Calculated properties

ZrRuTe (F-43m) was studied in r²SCAN+rVV10, where its shear modulus equals 68 GPa and its Young's modulus equals 178 GPa. Within r²SCAN, orthorhombic PdSe2 is found to have a shear modulus of 19 GPa and a Young's modulus of 49 GPa. Within r²SCAN+U, Mg4VO5 (P-3m1) is found to have a shear modulus of 128 GPa and a Young's modulus of 308 GPa. Within r²SCAN, RbTaN2 (Fd-3m) is found to have a shear modulus of 31.6 GPa and a Young's modulus of 86.5 GPa. potassium barium niobium oxide (K3BaNb4O12) (Im-3m) was studied in r²SCAN, where its shear modulus equals 121 GPa and its Young's modulus equals 300 GPa. La2O2S2Sn (R-3m) was studied in r²SCAN, where its shear modulus equals 44 GPa and its Young's modulus equals 112 GPa. Within r²SCAN, zinc beryllium selenide (ZnBeSe2) (P-4m2) is found to have a shear modulus of 40 GPa and a Young's modulus of 102 GPa. VWO4 (P21/c) was studied in r²SCAN+U, where its shear modulus equals 110 GPa and its Young's modulus equals 284 GPa.